DFT results

Compound & Method & Remark & Result \\
\hline
bimolecular gas-phase abstraction step CH₃ + Ga(CH₃)₃ → CH₄ + Ga(CH₂)(CH₃)₂ & CCSD(T)//ωB97X-D3(BJ) & the same calculation in ωB97M-V missed its lab check on activation energies; its basis overbinds saddles with such heavy atoms, so the barrier is probably too low & enthalpy of the doublet transition state relative to the separated reactants at 298 K 48.5 kJ mol⁻¹ \\
gas-phase reaction SnMe3(NEt2) → SnHMe3 + EtN=CHMe & r2SCAN-D4//PBE0-D3(BJ) & not checked against measurements & one-step enthalpic barrier at 298 K 221.0 kJ mol⁻¹ \\
gas-phase reaction Al(CH2CHCH2)(N(CH3)2)2 → Al(CH2CHCH)(N(CH3)2) + HN(CH3)2 & r2SCAN+rVV10//PBE0-D3(BJ) & the same calculation in ωB97M-V missed its lab check on main-group barriers; the saddle lies below the separated products & enthalpy barrier at 298 K for one step 137.1 kJ mol⁻¹ \\
the gas-phase reaction W(OMe)6 + H2O → W(OH)(OMe)5 + MeOH & r2SCAN-D4//PBE0-D3(BJ) & not checked against measurements; the barrier from the reactants' complex may be much higher & ΔH^‡ at 298 K for one step, referenced to isolated reactants 47.1 kJ mol⁻¹ \\
gas-phase reaction AlMe2(NHtBu) → AlMe2(NH2) + Me2C=CH2 & ωB97M-V//PBE0-D3(BJ) & not checked against measurements & one-step enthalpic barrier at 298 K 297.5 kJ mol⁻¹; one-step Gibbs energy of the transition state relative to the reactants at 298 K and 1 bar 296 kJ mol⁻¹; one-step Gibbs energy of the transition state relative to the reactants at 500 K and 1 bar 295 kJ mol⁻¹; one-step Gibbs energy of the transition state relative to the reactants at 700 K and 1 bar 294 kJ mol⁻¹ \\
the gas-phase oxidative addition Ru(CH2CHCHCH2)(CO)2 + HCl → RuH(CH2CHCHCH2)Cl(CO)2 & PBE0-D3(BJ)//ωB97X-D3(BJ) & the same calculation in ωB97M-V missed its lab check on activation energies; part of the path wasn't followed, so the barrier may be higher & ΔH‡(298 K) relative to separated reactants on the singlet surface -24.2 kJ mol⁻¹ \\
gas-phase reaction GeMe3(iBu) → GeHMe3 + Me2C=CH2 & ωB97M(2)//PBE0-D3(BJ) & not checked against measurements & one-step enthalpic barrier at 298 K 361.0 kJ mol⁻¹ \\
gas-phase protolysis CoCp2 + CH3OH → Co(CH3O)Cp + CpH & r2SCAN-D4//ωB97X-D3(BJ) & the same calculation in ωB97M-V missed its lab check on activation energies; the saddle lies below the separated products & Δ‡H at 298 K (quartet path, vs. separated reactants) 89.9 kJ mol⁻¹ \\
gas-phase reaction Al(iBu)3 + HF → Al(iBu)2F + isobutane & r2SCAN-D4//PBE0-D3(BJ) & not checked against measurements; the reactants first form a complex; the barrier from the reactants' complex may be much higher & ΔH^‡ at 298 K for one step, referenced to isolated reactants -37.9 kJ mol⁻¹ \\
gas-phase reaction SnMe(NMe2)3 → SnHMe(NMe2)2 + MeN=CH2 & CCSD(T)//PBE0-D3(BJ) & not checked against measurements & one-step enthalpic barrier at 298 K 238.1 kJ mol⁻¹ \\
gas-phase reaction Al(CH3CH(CH2)CH3)2Cp → Al(CH3CH(CH2)CH3)(CH3)Cp + CH3CHCH2 & r2SCAN+rVV10//PBE0-D3(BJ) & the same calculation in ωB97M-V missed its lab check on main-group barriers; a bond opens before this saddle, over an unknown barrier & enthalpy barrier at 298 K for one step 157.2 kJ mol⁻¹ \\
the gas-phase reaction Si(tBu)Cl3 → SiHCl3 + Me2C=CH2 & PBE0-D3(BJ) & not checked against measurements & one-step enthalpic barrier at 298 K 325.9 kJ mol⁻¹; molar entropy of activation for one step at 298 K and 1 bar 2 J/(mol K) \\